Computed values

Task: estimate the PET-OMat-S (machine-learned potential) result for Al1 In1 Y3 Zn1 in I4/mmm, #139.
Answer: transverse speed of sound in a polycrystal 2.389 km/s and elastic Debye temperature 273.6 K